First-principles data

At the DFT-PBEsol level, tetragonal ZrPd2In5 [I4/mmm] shows a heat of formation of -0.42 eV/atom.
According to MACE-MPA-0 (machine-learned potential), Fe2Pd8Ru [C2/m] has a heat of formation of 0.01 eV/atom.